SiC in P6_3mc, phosphorus on the carbon sublattice at the C core of a vacancy-type Frank partial, 4H polytype, b = 1/4[0001], ξ along ⟨11-20⟩, faulted (0001) plane, lowest-energy core among those searched, 12.3 Å line length per defect | HSE06 on r2SCAN geometries (remark: the same calculation in r2SCAN missed its lab check in Si) | binding energy to the dislocation (positive = attractive) at a Fermi level 0.74 eV above the VBM 2.32 eV | binding energy to the dislocation (positive = attractive) at a Fermi level 2.27 eV above the VBM 2.32 eV
Si in Fd-3m, Pt_i at the 90° Shockley partial, Burgers vector 1/6⟨112⟩, line along ⟨110⟩, glide plane (111), core structure: glide set, with the single-period reconstruction, one defect per 15.4 Å of line | HSE06 on r2SCAN geometries (remark: the same calculation in r2SCAN missed its lab check; the clean core has a lower form, which was corrected for) | binding energy to the dislocation (positive = attractive) at a Fermi level 0.1 eV above the VBM 1.23 eV | binding energy to the dislocation (positive = attractive) at a Fermi level 0.98 eV above the VBM 1.31 eV